First-principles data

Within r2SCAN, a (112̄0) slab of InZnPS (space group R3m) (film 8.0 angstroms in thickness) is found to have a surface energy per unit area of 0.55 J m⁻².
Within N12, a (110) slab of ordered In₀.₅Al₀.₅P (space group I4̄2d) (film 6.0 angstroms in thickness) is found to have a surface energy per unit area of 0.81 J m⁻².